Computed values

Formula; Symmetry; Case; Method; Remark; Formation energy [eV/atom]; observed
Cs2CaMgAg2S4; C222; -; DFT (PBEsol); -; -1.11; -
Ni3Ag2Ga; Cmmm; -; DFT (PBEsol); -; -0.03; -
Sr2GaSiAs; P21/m; -; DFT (LDA); doubtful: it includes the strain energy of another functional's geometry; -0.69; -
Ba6MgCu; I4/mmm; -; PET-OMat-S (machine-learned potential); -; 0.04; -
C6H10Cl4N4Ni; P-1; -; r2SCAN+D3(BJ); -; -0.28; -
Ti4GaS8; F-43m; -; PET-OMat-S (machine-learned potential); -; -1.25; -
Hf4SnSe8Te2; P3m1; -; r2SCAN+rVV10; -; -1.21; -
Pt4Cu3; I4/mmm; -; PET-MAD-S 1.6 (machine-learned potential); -; -0.11; -
CsAu2PO4; I-42m; -; DFT (r2SCAN); -; -1.26; -
GeO2; Fm-3m; -; DFT (PBEsol); -; -1.08; GeO2 (quartz form, P3121): formation enthalpy -540.1 kJ/mol (298 K)
CuInSe2; Ima2; Ima2 order; DFT (r2SCAN); -; -0.53; CuInSe2 (I-42d): formation enthalpy -200 kJ/mol, or -0.52 eV/atom
HfSiO4; F-43m; -; DFT (LDA); doubtful: it includes the strain energy of another functional's geometry; -3.34; HfSiO4 (hafnon (zircon structure), I41/amd): formation enthalpy -2050.6 kJ/mol (298 K, drop solution calorimetry)
Pu2Pt2Ga; P4/mbm; -; PET-OMat-S (machine-learned potential); not the ground state; -0.80; -
Sc3SnP2; P63/mmc; -; DFT (PBEsol); -; -1.30; -
Ni5InP; P4/mmm; -; r2SCAN+rVV10; -; -0.34; -
BaMgAsF; P4/nmm; -; DFT (r2SCAN); -; -2.34; -
ScGa5B2N8; P3m1; -; PET-OMat-S (machine-learned potential); -; -0.51; -
Ca4NiO6; R-3c; -; DFT (LDA); doubtful: it includes the strain energy of another functional's geometry; -2.73; -
Mo2Co5Ni; Amm2; -; SevenNet-l3i5 (machine-learned potential); -; -0.10; -
Co4Si5; I4/mmm; -; DFT (PBEsol); -; -0.20; -
Ca2In; Cmcm; -; hybrid DFT (HSE06); doubtful: it includes the strain energy of another functional's geometry; -0.29; -
Ti4IrNiAl6; Imm2; -; MACE-MPA-0 (machine-learned potential); -; -0.52; -
YCuGa; C2/m; -; r2SCAN+rVV10; -; -0.58; -
In4Al3Sb7; R3m; R3m ordering, 43% unlike pairs; PET-OMat-S (machine-learned potential); -; -0.11; -
PdWS2Se2; C2/m; -; r2SCAN+rVV10; -; -0.37; -
SiCl2F3I; Cmce; -; DFT (LDA); doubtful: it relaxed to a cell whose proportions differ from the given one's by over 8%; -2.01; -
NiCr2SnO6; R3; -; BEEF-vdW; doubtful: it includes the strain energy of another functional's geometry; -1.61; -
HfSi3C4; Amm2; -; revTPSS; doubtful: it includes the strain energy of another functional's geometry; -0.13; -
Mn2SnSe4; I-42m; -; DFT (PBEsol); -; -0.31; -
KCdGeO3F; P-6m2; -; DFT (LDA); doubtful: it includes the strain energy of another functional's geometry; -1.57; -
HfVF6; Fm-3m; -; DFT (r2SCAN); -; -3.74; -
MgZn2HgTe4; I-4; -; DFT (PBEsol); -; -0.44; -